Simulation summary

[RPBE] Ta2Mo in I4/mmm, #139 (remark: +3.23 eV on another face): adsorption energy of C less that of O by RPBE = 2.21 eV
[RPBE] NbW5 in Cmmm, slab: large (remark: +2.30 eV on another face): adsorption energy of C less that of O by RPBE = 2.74 eV